Calculated properties

## hexagonal close-packed argon, P = 1 GPa
r2SCAN+D3(BJ) results
electron effective mass: 0.52 m₀
observed: Ar (solid, Fm-3m) at ambient pressure: electron mass 0.45 m_e (from Wannier series of methyl iodide impurity, impurity absorption spectra)

## neptunium(III) fluoride (space group P6<sub>3</sub>/m)
SevenNet-0+D3(BJ) (machine-learned potential) results
ΔE<sub>f</sub>: -3.2 eV per atom

## CdMg<sub>4</sub>Pt<sub>3</sub> (space group P4/mmm)
HSE06 results
calculated electronic band gap: 0.0 eV

## Cu<sub>2</sub>Se<sub>4</sub>SnSr (space group I-42m)
PET-OMAD-S (machine-learned potential) results
cell volume per atom: 24 A^3/atom

## Al<sub>2</sub>As<sub>3</sub>B<sub>3</sub>Sb<sub>2</sub> (space group Imm2), +3% uniaxial strain parallel to [010]
HSE06 results
density of states N(E) averaged over approximately E<sub>F</sub> ± 0.2 eV: 0.039 states/eV per atom

## FeTa (space group Pm-3m), moments aligned in the same direction
PBEsol+SOC results
density of states N(E) averaged over approximately E<sub>F</sub> ± 0.4 eV: 0.832 states/eV per atom
largest single-site spin moment (m<sub>max</sub>): 1.112 μB
largest orbital moment magnitude on any atom: 0.040 μB

## Ag<sub>3</sub>AuTi<sub>3</sub> (space group Cmmm), -0.8% (010) biaxial strain
PET-OMat-S (machine-learned potential) results
cell volume per atom: 17 A^3/atom

## ThSi2-type YSi2 (space group I41/amd)
HSE06 results
density of states N(E) averaged over approximately E<sub>F</sub> ± 0.2 eV: 0.272 states/eV per atom